First-principles data

Crystal, Symmetry, System, Functional, Electronic DOS in a window of about ±0.2 eV centered on the Fermi energy [states/eV per atom]
Y3InN, Pm-3m, on the lattice of Sc3InN, PBEsol+SOC, 0.282